First-principles data

RhBe5 in F-43m was studied in r²SCAN, where its net magnetic moment μ equals 0.00 Bohr magnetons per atom.

U5Si3C in P6_3/mcm was studied in r²SCAN, where its net magnetic moment μ equals 0.15 Bohr magnetons per atom.

Within GGA-PBE, triclinic SmBO3 (remark: 4f moments left out) is found to have a net magnetic moment μ of 0.00 Bohr magnetons per atom.

Within r²SCAN, KBi2Te3 in P-3m1 is found to have a net magnetic moment μ of 0.00 Bohr magnetons per atom.